Computed values

* Mg2CdTe3(33-1) surface (Cc), top layer Mg2CdTe3, then Mg2CdTe3, from the bulk band edges: HSE ionization potential 6.17 eV
* KPr(SO4)2(001) surface (P-1), top layer O, then SO and O, from the bulk band edges: r²SCAN (remark: 4f levels left out) ionization potential 8.57 eV
* hexagonal antiperovskite Ba3BiN(11-20) surface, top layer Ba, then BaBiN, from the bulk band edges: HSE ionization potential 2.22 eV
* CuCd2InS4(110) surface (I-42m), top layer S, then 2 Cd, from the bulk band edges: HSE ionization potential 6.05 eV
* MoO3(10-1) surface (Pc), top layer a half layer of O, then O, from the bulk band edges: r²SCAN ionization potential 8.50 eV [measured: MoO3 (Pnma): ionisation energy 9.5 eV]
* RbY(SeO3)Cl2 (P-1), (010) surface, ending in O over Cl, from the bulk band edges: HSE ionization potential 7.78 eV
* Cs4Re6(CN)4S9(01-1) surface (P-1), top layer N, then N and Cs, from the bulk band edges: HSE ionization potential 4.67 eV
* Rb2UO2Cl4·2H2O (P-1), (1-10) surface, ending in O over H, from the bulk band edges: r²SCAN ionization potential 7.18 eV
* BiAl2S4 (P4/nnc), (101) surface, ending in half a plane of S over half a plane of Al, half a plane of S, S, Al, S and Bi, from the bulk band edges: r²SCAN ionization potential 6.86 eV
* Ba2La2NiTe2O12(10-17) surface (R-3), top layer O, then O, a half layer of Ni, BaLa, TeO, O and O, from the bulk band edges: r²SCAN+U ionization potential 5.97 eV
* NaSm3SiS7(10-10) surface (P63), top layer a half layer of Na, then S, from the bulk band edges: r²SCAN (remark: 4f levels left out) ionization potential 4.20 eV
* NaIO2F2 (Cmcm), (111) surface, ending in half a plane of NaF2 over O, from the bulk band edges: r²SCAN ionization potential 7.54 eV